First-principles data

Q: What does r2SCAN meta-GGA give for a neutral Al-on-Ga antisite in Ga2Al2N3P [Cmm2] (32-atom cell, from the pure elements)?
A: The formation energy is -1.4 eV.

Q: What does r2SCAN meta-GGA give for the neutral Mg(Al) defect in rhombohedral Ag1 Al1 Au4 Mg2 [R-3m] (32-atom cell, chemical potentials of the pure elements)?
A: The formation energy is -0.3 eV.

Task: estimate the TM result for a neutral Nb vacancy in NbTi2Si3C6 [P3m1] (48-atom cell, from the pure elements) (remark: doubtful: it includes the strain energy of another functional's geometry).
Answer: formation energy 4.0 eV

Q: What does r2SCAN+D3(BJ) give for the neutral V(Te) defect in trigonal Ir1 La6 Te2 [P31m] (27-atom cell, chemical potentials of the pure elements)?
A: The formation energy is 4.8 eV.